According to LAK on r²SCAN geometries, an O atom (bonded to 2 In and 1 Ga; 3.18 Å from the defect) at an O vacancy (charge 0; the missing O was bonded to 4 In; nearest metals In at 2.0 Å, In at 2.1 Å, In at 2.5 Å, In at 2.7 Å and Ga at 3.4 Å) in amorphous In-Ga-Zn-O (In:Ga:Zn = 4:1:1) (remark: such values missed their lab check; a learned potential made the glass) has a ¹⁷O NMR quadrupolar coupling parameter C_Q of 5.07 MHz.
According to DFT-r2SCAN, an O atom (bonded to 3 Ga and 1 Zn at 1.85 to 2.40 Å) in amorphous gallium zinc oxide with an atomic Ga:Zn ratio of 5:1 (defect-free, quenched sample 3) (remark: such values missed their lab check; a learned potential made the glass) has a ¹⁷O NMR quadrupolar coupling parameter C_Q of 3.70 MHz and a ηQ of 0.57.
At the HSE06 at r²SCAN's lattice level, N on O's site next to Si on Hf's site in HfZrO4 (Pc) (polar orthorhombic phase, Hf and Zr in alternate (001) planes, charge +3, at a 3-fold site of O, C1 symmetry, local vibrational mode: the highest of 2) (remark: its lab check passed, but had no case like this) shows a vibrational frequency in the harmonic approximation of 1027 cm^-1.
According to DFT-r2SCAN, a Ga atom (bonded to 4 O; 2.86 Å from the defect) at interstitial H (charge -1; as H on metal; nearest metals In at 1.8 Å, In at 2.2 Å, Ga at 2.7 Å, Zn at 2.8 Å and Ga at 2.9 Å) in amorphous In-Ga-Zn oxide (In:Ga:Zn = 2:1:2) (remark: not checked against measurements; a learned potential made the glass; usually not the lowest form at this charge; without the cell's charged background, about 0.2 eV higher per unit of positive charge; with the core hole its sign may differ) has an initial-state ΔBE(Ga 1s) vs. the Ga mean in the defect-free film of 0.27 eV and an initial-state ΔBE(Ga 1s) vs. the same atom without the defect of -0.06 eV.
According to HSE06 + transition-state theory with r²SCAN prefactors, hydrogen interstitial (H_i) in low-density amorphous InGaZnO4, density 4.75 g/cc (remark: a learned potential made the glass; the activation energy is too high, to judge by measurements) has a standard deviation across samples of the Arrhenius activation energy of defect diffusion, charge state +1, 100 to 400 °C of 0.27 eV.
At the r²SCAN+rVV10 level, the band of the symmetric Al-C stretch of CH2 bonded to Al and C (mixed with the Hf-O stretch of OH bonded to Al and Hf; one mode per cell) at the reacting site after the step O-H* + AlEt3 → O-AlEt2* + C2H6 on OH-covered monoclinic HfO2(-111) (2.3 terminal OH nm⁻², 2.3 bridging OH nm⁻²) (1.3 nm² cell) (remark: not checked against measurements; the product may have lower forms) shows an IR intensity per cell with the field normal to the surface of 0.1 km/mol.
According to DFT-r2SCAN, S-doped BAs (F-43m, 6.25% of As sites substituted, 2.3×10²¹ cm⁻³) (periodic array of neutral dopants, at the undoped r2SCAN lattice, no spin-orbit coupling) (remark: the same calculation in HSE06 missed its lab check) has an optical m* for n-type carriers of 0.418 m_e and a plasma energy Ep without background dielectric screening of 2.74 eV.
According to r²SCAN on r²SCAN+rVV10 geometries, an N atom (bonded to 2 C and Si) of intact adsorbed SiH2(NEt2)2 on amorphous Al2O3 with 7.2 OH groups/nm² (coverage 0.45 per nm²) (remark: one small patch, and a learned potential made the glass; the surface is metastable, as it has a lower form) has a Bader effective charge of nitrogen in the ground state of -1.57 e, a final-state Bader charge of N, including the core-hole charge of -1.34 e and a number of electrons gained by the adsorbate on core-hole formation from Bader analysis, which overestimates the charge transfer of 0.09.
According to DFT-r2SCAN, the chlorine interstitial in Si2 Zr1 (Cmcm) (another low site, Cl takes a site of Si and pushes that atom out, Cl next to 2 Zr and 7 Si, host Si displaced off the lattice sites, 0.58 Å from the nearest ideal Si site) has a minimum Cl-Zr distance of 2.45 angstrom and a minimum Cl-Si distance of 2.57 angstrom.
According to RPBE-D3//r²SCAN+rVV10, Sn(NMe2)4 adsorbed on bare bixbyite Y2O3(111) (coverage 0.52 per nm², intact) (remark: not checked against measurements) has an Ead (negative values indicate attraction to the surface) of -2.46 eV.
At the rev-vdW-DF2 level, solid Nd(C12H22NO2)3 (C12H22NO2 has SMILES CCC(C=C([O-])C(C)(C)C)=NCCOC) (molecular crystal, space group P-1, 2 formula units per primitive cell) (remark: this method missed its lab check on differences between like compounds; this functional's sublimation energies depend on the pseudopotentials) shows a molar enthalpy of sublimation at T = 298 K of 184.9 kJ/mol.
At the RPBE//r²SCAN+rVV10 level, the reaction Hf(NMe2)* + 3 F* → Hf vacancy + HfF3(NMe2)(g) at a top Hf atom (originally bonded to 6 F) on amorphous HfOF2 (1.39 nm² cell) (remark: not checked against measurements; one site of one small amorphous model) shows an energy required for desorption of the etch product of 0.17 eV.
According to harmonic transition-state theory on RPBE//rev-vdW-DF2, the reaction CH3CHCCHCCHCH* → CH3CCCHCCHCH* + H* on Co/Si-terminated CoSi2(110) has a base-10 logarithm of the forward reaction rate constant in s⁻¹ at 200 °C of -0.6, a base-10 logarithm of the forward reaction rate constant in s⁻¹ at 300 °C of 1.7, a base-10 logarithm of the forward reaction rate constant in s⁻¹ at 400 °C of 3.4 and a log10(k_rev/s⁻¹) at 300 °C, per site at unit coverages of 6.9.
According to DFT-HSE06, a calcium substitutional on aluminum in Al4 As1 Sb3 (P-43m) (an ordered alloy) (remark: not checked against measurements) has an upper limit of the stable charge-state range of 0.00 e and a lowest stable charge state of -1 e.
According to ωB97X-D3(BJ), the gas-phase ligand exchange TaH3Cp2 + SiH3N(CH3)2 → TaH2(N(CH3)2)Cp2 + SiH4 has a length of the reacting Ta–H bond in the first reactant of 1.77 angstrom, a Ta–H Mayer bond order in the first reactant (reacting bond) of 0.92, a Hirshfeld charge of Ta in the first reactant of 0.25 e, a r(Si-N) for the reacting bond of reactant 2 of 1.72 angstrom, a MBO of the reacting Si–N bond in reactant 2 of 1.11 and a Hirshfeld partial charge on the Si atom of the second reactant of 0.34 e.
According to PBEsol ΔSCF on r²SCAN+rVV10 geometries, an N atom (bonded to 3 H, and to Ga of the surface) of intact adsorbed NH3 on clean (110) surface of In0.5Ga0.5As (coverage 0.69 per nm²) (remark: not checked against measurements; the alloy is an ordered stand-in) has a N 1s binding energy shift relative to N bonded to 3 H in gas-phase NH3 of -0.34 eV.